Calculated properties

PBEsol+DMFT gives tetragonal As₂CsRh₂ in No. 139 a max. long-lived d moment (PM state) of 0.038 μB, a largest instantaneous d-shell magnetic moment of 1.223 μB and a quasiparticle mass renormalisation of 1.059.
PBEsol+DMFT gives a neutral fluorine vacancy in trigonal CaF₆InV in No. 149 (simulation box of 27 atoms) a max. long-lived d moment (PM state) of 2.906 μB and a largest instantaneous d-shell magnetic moment of 2.976 μB.
PBEsol+DMFT gives tetragonal MoNbO₄ in No. 119 a max. long-lived d moment (PM state) of 0.249 μB and a largest instantaneous d-shell magnetic moment of 1.675 μB.
PBEsol+DMFT gives the (110) facet of cubic CoFe in No. 221 (5.9-Å-thick slab) a max. long-lived d moment (PM state) of 2.594 μB and a largest instantaneous d-shell magnetic moment of 2.793 μB.
PBEsol+DMFT gives the (110) surface of CoNi2Sn4 in C2/m (7.6 Å film) a max. long-lived d moment (PM state) of 0.283 μB, a largest instantaneous d-shell magnetic moment of 1.398 μB and a quasiparticle mass renormalisation of 1.331.
PBEsol+DMFT gives hexagonal AlCCrZr in No. 187 a max. long-lived d moment (PM state) of 1.037 μB and a largest instantaneous d-shell magnetic moment of 2.211 μB.
PBEsol+DMFT gives CoNiInSb in Pmma a max. long-lived d moment (PM state) of 0.591 μB and a largest instantaneous d-shell magnetic moment of 1.479 μB.
PBEsol+DMFT gives the (110) facet of tetragonal GaPdRh in No. 107 (12.3-Å-thick slab) a max. long-lived d moment (PM state) of 0.163 μB, a largest instantaneous d-shell magnetic moment of 1.200 μB and a quasiparticle mass renormalisation of 1.180.
PBEsol+DMFT predicts that a neutral arsenic vacancy in tetragonal AsMnRb in No. 129 (simulation box of 24 atoms) (remark: doubtful: this method may have relaxed the cell to another structure than the given one) has a max. long-lived d moment (PM state) of 3.701 μB and a largest instantaneous d-shell magnetic moment of 3.818 μB.
PBEsol+DMFT predicts that a neutral aluminum vacancy (next to 8 Al, 2 Nb and 2 V) in tetragonal Al₆NbV in No. 123 (simulation box of 32 atoms) has a max. long-lived d moment (PM state) of 0.482 μB and a largest instantaneous d-shell magnetic moment of 1.936 μB.
PBEsol+DMFT gives a neutral germanium antisite on the aluminum site in cubic AlGeV₆ in No. 200 (simulation box of 32 atoms) a max. long-lived d moment (PM state) of 0.386 μB and a largest instantaneous d-shell magnetic moment of 1.914 μB.
PBEsol+DMFT predicts that Sc5CoZn4 in P4/mmm has a max. long-lived d moment (PM state) of 0.359 μB and a largest instantaneous d-shell magnetic moment of 1.485 μB.
PBEsol+DMFT predicts that a neutral Ir vacancy in TiIrAl3 in Pm-3m (30-atom cell) has a max. long-lived d moment (PM state) of 0.616 μB and a largest instantaneous d-shell magnetic moment of 1.762 μB.
PBEsol+DMFT predicts that Ti4Cr2C3N3 in P3m1 has a max. long-lived d moment (PM state) of 2.165 μB and a largest instantaneous d-shell magnetic moment of 2.617 μB.
PBEsol+DMFT predicts that lead on the manganese site (site 2 of 2) in rhombohedral CrMn₃S₆ in No. 148 (substitution level 1/9) has a max. long-lived d moment (PM state) of 4.247 μB and a largest instantaneous d-shell magnetic moment of 4.326 μB.
PBEsol+DMFT gives tetragonal AlMn₂ in No. 139 a max. long-lived d moment (PM state) of 0.337 μB and a largest instantaneous d-shell magnetic moment of 2.005 μB.
PBEsol+DMFT gives orthorhombic Al₄CoPtRu₂ in No. 65 a max. long-lived d moment (PM state) of 0.239 μB and a largest instantaneous d-shell magnetic moment of 1.360 μB.
PBEsol+DMFT predicts that RuPtZnAl in F-43m has a max. long-lived d moment (PM state) of 0.079 μB, a largest instantaneous d-shell magnetic moment of 1.361 μB and a quasiparticle mass renormalisation of 1.128.
PBEsol+DMFT predicts that delafossite CuAlO2 in R-3m has a max. long-lived d moment (PM state) of 0.000 μB and a largest instantaneous d-shell magnetic moment of 0.365 μB.
PBEsol+DMFT predicts that monoclinic CuMnSeTe in No. 8 has a max. long-lived d moment (PM state) of 4.197 μB and a largest instantaneous d-shell magnetic moment of 4.269 μB.
PBEsol+DMFT predicts that tetragonal AlTi₅Zn₄ in No. 123 has a max. long-lived d moment (PM state) of 0.443 μB, a largest instantaneous d-shell magnetic moment of 1.766 μB and a quasiparticle mass renormalisation of 1.448.
PBEsol+DMFT predicts that rhombohedral CaMn₂O₆Sn in No. 146 has a max. long-lived d moment (PM state) of 4.806 μB and a largest instantaneous d-shell magnetic moment of 4.826 μB.
PBEsol+DMFT predicts that tetragonal Al₂CoMn₄Ni in No. 115 has a max. long-lived d moment (PM state) of 2.473 μB and a largest instantaneous d-shell magnetic moment of 2.924 μB.
PBEsol+DMFT gives a neutral bismuth vacancy (site 1 of 2) in rhombohedral Bi₂FeInO₆ in No. 146 (simulation box of 30 atoms) a max. long-lived d moment (PM state) of 4.677 μB and a largest instantaneous d-shell magnetic moment of 4.707 μB.
PBEsol+DMFT gives MnCrCo2Ge2 in C2/m a max. long-lived d moment (PM state) of 3.197 μB and a largest instantaneous d-shell magnetic moment of 3.425 μB.
PBEsol+DMFT gives the (11-20) surface of Zr3NbC2N2 in P-6m2 (6.3 Å film) a max. long-lived d moment (PM state) of 0.160 μB, a largest instantaneous d-shell magnetic moment of 1.663 μB and a quasiparticle mass renormalisation of 1.030.
PBEsol+DMFT predicts that rhombohedral Ge₂Mn₃ in No. 166 has a max. long-lived d moment (PM state) of 1.196 μB, a largest instantaneous d-shell magnetic moment of 2.252 μB and a quasiparticle mass renormalisation of 2.804.
PBEsol+DMFT predicts that tetragonal CrGaPd₁₄ in No. 123 has a max. long-lived d moment (PM state) of 4.277 μB and a largest instantaneous d-shell magnetic moment of 4.374 μB.
PBEsol+DMFT gives Mn4Ru4Rh4Si3Ge in P-43m a max. long-lived d moment (PM state) of 3.659 μB and a largest instantaneous d-shell magnetic moment of 3.806 μB.
PBEsol+DMFT predicts that the (100) facet of tetragonal Co₂FeRh in No. 119 (3.6-Å-thick slab) has a max. long-lived d moment (PM state) of 2.860 μB and a largest instantaneous d-shell magnetic moment of 2.982 μB.
PBEsol+DMFT predicts that the (100) facet of tetragonal BaFe₂Se₄ in No. 87 (7.7-Å-thick slab) has a max. long-lived d moment (PM state) of 2.433 μB and a largest instantaneous d-shell magnetic moment of 2.735 μB.
PBEsol+DMFT gives the (110) surface of ScTiCo2 in P4/mmm (4.2 Å film) a max. long-lived d moment (PM state) of 0.202 μB, a largest instantaneous d-shell magnetic moment of 1.638 μB and a quasiparticle mass renormalisation of 1.310.